Simulation summary

With hybrid DFT (HSE06), we obtain for Mg on Hf's site next to Ta on Hf's site in HfO2 [Pca21] (charge 0, spin 1/2, about C1 symmetry, nucleus: Hf with 7 O at 2.02 to 2.26 Å, 2.24 Å from the atom with the most spin) (remark: this charge is never the stable one; the electron may be partly the host's own) a site spin magnetisation (Voronoi-cell integration) of -0.010 electrons, a Np↑ − Np↓ in the atom's PAW sphere of -0.001 electrons and an integrated d spin density inside the atomic PAW sphere of -0.010 electrons.
With r²SCAN on HSE06 geometries, we obtain for Cl on C's site next to interstitial F in 4H-SiC [P63mc] (4H polytype, charge -1, spin 1/2, on the hexagonal site of C, about C1 symmetry, nucleus: C with 4 Si at 1.87 to 1.89 Å, 4.39 Å from the atom with the most spin) a site spin magnetisation (Voronoi-cell integration) of 0.015 electrons.